Be<sub>2</sub>AlPN<sub>4</sub> in Pmn2<sub>1</sub>, #31 | G0W0@r2SCAN, before the exciton | calculated G₀W₀ quasiparticle gap (excitonic effects neglected): 7.36 eV